formula, symmetry, case, theory, remark, result
SrScCuTe₃, P2₁/m, -, PET-OMAD-S (machine-learned potential), -, E_f -1.12 eV/atom
AuAsTe, P-1, "(001) surface, 12.1 Å film", DFT-HSE06, doubtful: it includes the strain energy of another functional's geometry, γ_surf 0.17 J m⁻²
TbTiSi, P4/nmm, -, DFT-PBEsol, -, E_f -0.67 eV/atom
YPd2Al3, P6/mmm, "neutral Y vacancy, 54-atom cell, from the pure elements", DFT-PBEsol, -, E_form 4.82 eV
Y₂Pt₂Pd₄B, I4/mmm, "point defect Ti_Y, 12.5% Ti doping", r²SCAN-L, -, electronic density of states near the Fermi level (within about 0.4 eV) 0.497 states/eV per atom
CoNi₄Al₅, C2/m, "(110) surface plane, 7.6 Å slab", r²SCAN+rVV10, -, γ_surf 2.33 J m⁻²
CdZn2SSe2, I-4m2, "neutral H interstitial, 30-atom cell", r²SCAN+D3(BJ), -, total magnetic moment per cell 1 μB; largest on-site spin moment 0.149 μB
Hf₂ZrNi, P4/mmm, "point defect Y_Hf, 1 out of 16", DFT-PBEsol, -, electronic density of states near the Fermi level (within about 0.4 eV) 0.925 states/eV per atom